Calculated properties

Within RPBE//r²SCAN+rVV10, diamond(100)-(2×1), with one H on each dimer atom, after adsorbing 2.0 O per nm² (1.01 nm² surface cell) (remark: a rebuilt layer, which a real surface needn't reach; r2SCAN+rVV10 missed its lab check on level shifts) is found to have an E_vac(modified) − E_vac(unmodified), each relative to the potential deep in the slab of 0.30 eV.